Simulation summary

According to r2SCAN+rVV10, the cesium lithium manganese telluride CsLiMnTe₂ in I4̄m2 has a mean Bader charge (Cs) of 0.78 e, a mean Bader charge (Li) of 0.87 e, a mean Bader charge (Mn) of 0.90 e and a mean Bader charge (Te) of -1.27 e. At the r2SCAN+rVV10 level, Sr2PtSbN in P4/mmm shows a mean Bader charge (Sr) of 1.43 e, a mean Bader charge (Pt) of -0.15 e, a mean Bader charge (Sb) of -1.48 e and a mean Bader charge (N) of -1.24 e. According to r²SCAN, Cu2InGaS4 in I-4 has a mean Bader charge (Cu) of 0.53 e, a mean Bader charge (In) of 1.32 e, a mean Bader charge (Ga) of 1.29 e and a mean Bader charge (S) of -0.92 e. According to r2SCAN+rVV10, YPSe₂S₂ in P1̄ has a mean Bader charge (Y) of 2.01 e, a mean Bader charge (P) of 0.97 e, a mean Bader charge (Se) of -0.58 e and a mean Bader charge (S) of -0.91 e. According to r²SCAN, Sr₂IrIn₃ intermetallic in P6₃/mmc has a mean Bader charge (Sr) of 1.30 e, a mean Bader charge (Ir) of -1.55 e and a mean Bader charge (In) of -0.35 e. At the r²SCAN level, the barium europium molybdenum oxide Ba₃Eu₂MoO₉ in C2/m shows a mean Bader charge (Ba) of 1.59 e, a mean Bader charge (Eu) of 2.02 e, a mean Bader charge (Mo) of 2.88 e and a mean Bader charge (O) of -1.30 e. According to r²SCAN, Mg₃PdCu₂In₃ intermetallic in P6̄2m has a mean Bader charge (Mg) of 1.55 e, a mean Bader charge (Pd) of -2.01 e, a mean Bader charge (Cu) of -0.71 e and a mean Bader charge (In) of -0.41 e. According to r²SCAN, the calcium rhodium phosphide Ca₂Rh₃P₃ in Pmmn has a mean Bader charge (Ca) of 1.41 e, a mean Bader charge (Rh) of -0.43 e and a mean Bader charge (P) of -0.51 e. According to r²SCAN, RaSrMgWO₆ in F4̄3m has a mean Bader charge (Ra) of 1.62 e, a mean Bader charge (Sr) of 1.66 e, a mean Bader charge (Mg) of 1.77 e, a mean Bader charge (W) of 3.10 e and a mean Bader charge (O) of -1.36 e. According to r2SCAN+U+rVV10, the thallium cobalt iodide Tl₂CoI₄ in P2₁/m has a mean Bader charge (Tl) of 0.63 e, a mean Bader charge (Co) of 0.87 e and a mean Bader charge (I) of -0.53 e. According to r2SCAN+U, Mn₂Cm₂O₇ in Fd3̄m has a mean Bader charge (Mn) of 2.01 e, a mean Bader charge (Cm) of 2.15 e and a mean Bader charge (O) of -1.19 e. According to r2SCAN+U, Ra2CrNpO6 in Fm-3m has a mean Bader charge (Ra) of 1.61 e, a mean Bader charge (Cr) of 1.87 e, a mean Bader charge (Np) of 2.60 e and a mean Bader charge (O) of -1.28 e.